Simulation summary

Formula, Space group, Method, Remark, Energy of mixing from Au2Cu and Au2Mn in the I4/mmm structure [meV/atom]
monoclinic Au4MnCu, P2/m, r²SCAN+rVV10, doubtful: the cell and its end members may not have kept one structure, 24.42
monoclinic Au8MnCu3, C2/m, r²SCAN, doubtful: the cell and its end members may not have kept one structure, 14.25
monoclinic Au8Mn3Cu, C2/m, HSE, doubtful: the cell and its end members may not have kept one structure, 22.38